With optB88-vdW//rev-vdW-DF2, we obtain for AlI3/Al3Ta(110) (Al termination, CH3O precoverage 8.6 nm⁻²) (1.4 nm² cell) (remark: the same calculation in rev-vdW-DF2 missed its lab check on clean surfaces; an adsorbed state may be short-lived; the layer has a lower arrangement that the search missed) an adsorption energy, with more negative values meaning stronger binding of -0.79 eV.
Calculations on Ta-site Pd (Pd_Ta) in ferroelectric LiTaO3 with G0W0@r2SCAN + r2SCAN relaxation energies (remark: less sure for a partly filled d or f shell; a charge may not be stable; an unsure finite-size correction; the host's gap is unsure; a doubtful quasiparticle; not converged with the cell's size; not checked against measurements) yield a (5-/4-) level relative to the valence band maximum of 5.81 eV.
Calculations on wurtzite AlN alloyed with Y at 8.33% of the cation sites ((0001) film at -3% biaxial strain, one quasi-random Al44Y4N48 cell, uniform polarization reversal through the layered hexagonal structure) with r2SCAN meta-GGA yield a ½ΔP on switching, c-axis component of 142.0 μC/cm².
Calculations on an O atom (neighbours In at 1.99 Å (which has 4 O), In at 2.15 Å (5 O), In at 2.21 Å (5 O); 1.94 Å from the defect) at an O vacancy (charge +2; the missing O was bonded to 3 In; nearest metals In at 1.9 Å, In at 2.0 Å, In at 2.2 Å, In at 3.7 Å and In at 3.9 Å) in a-In-Zn-O (cation ratio In:Zn = 5:1) (1 eV broadening, energy scale calibrated to ZnO's measured peak) with r2SCAN with a full core hole (remark: not checked against measurements; a learned potential made the glass) yield a cross section at the 1st of 3 maxima in the O K-edge NEXAFS spectrum of 0.94 Mb, an O K-edge XANES peak height (absolute cross section, 2nd of 3 peaks) of 0.66 Mb and an absolute height of the 3rd of 3 oxygen K-edge absorption peaks of 0.58 Mb.
Calculations on Ga-site As (As_Ga) in GaP (charge -1, spin 1/2, about C3v symmetry, nucleus: As with 3 P at 2.40 to 2.42 Å, part of the defect and with the most spin) with r2SCAN on HSE06 geometries yield an arsenic-75 quadrupolar coupling constant CQ of -205 MHz and a local spin population from Voronoi analysis of 0.300 electrons.
With HSE06 (relaxed in HSE06), we obtain for F on O's site in amorphous In-Ga oxide (In:Ga = 1:2) (at an O site originally bonded to Ga at 1.88 Å, Ga at 1.94 Å, Ga at 2.03 Å, Ga at 2.07 Å) (remark: a learned potential made the glass; not checked against measurements; one site in one model) a Fermi level, counted upwards from the conduction band minimum, at which the ion takes two electrons and parts into a neutral O vacancy and a distant ion (charge +1) of 0.33 eV.
Calculations on the reaction Al* + F* + HNMe2(g) → Al(NMe2)* + HF(g) at a top Al atom (originally bonded to 3 F and 3 O) on fluorinated α-Al2O3(0001), with 10.2 F per nm² (in a rebuilt form of the surface, 1.37 nm² cell) with RPBE//r2SCAN+rVV10 (remark: not checked against measurements; the surface has many rebuilt forms, and lower ones may exist) yield a reaction energy of ligand uptake of 0.41 eV.
Calculations on Mg-site Re (Re_Mg) in MgO (net spin 1 μB at charge +4 and 2 μB at charge +3) with DD-r2SCAN (remark: an unsure charge correction) yield a (3+/4+) level relative to the valence band maximum of 1.03 eV and a (3+/4+) level's depth below the conduction band minimum of 7.59 eV.